First-principles data

formula, symmetry, system, method, remark, substitution energy [eV]
V12Al3Ge, Pmmm, "Ga substituting for Al (site 2 of 2), 1 in 6", HSE06 hybrid DFT, doubtful: the cell isn't fully relaxed, -0.22